Calculated properties

Q: What does HSE06//r2SCAN+rVV10 give for Si(100)-(2×1) surface with every surface dimer terminated by one H per atom (1.18 nm² cell)?
A: The VBM position of the slab on the absolute vacuum scale is -5.46 eV and the E_LUMO − E_vac of the slab is -3.59 eV.

Q: What does r2SCAN+rVV10 give for the reaction O-SiH(NMe2)2* + NH2 → O-Si(NMe2)2* + NH3 (hydrogen abstraction by a radical; following O-H* + SiH(NMe2)3 → O-SiH(NMe2)2* + HNMe2; the grafted Si is bonded to one O of the surface) on α-cristobalite SiO2(101) with 4.9 single silanols per nm² (1.63 nm² cell)?
A: The highest occupied level of the slab relative to the vacuum level after the reaction and removal of any gaseous product is -4.43 eV, the lowest unoccupied orbital energy of the slab on the vacuum scale after the step, once any gaseous product has left is -2.25 eV and the outward dipole of the supercell after the reaction and removal of any gaseous by-product, minus that of the pre-reaction surface is -0.05 e Å.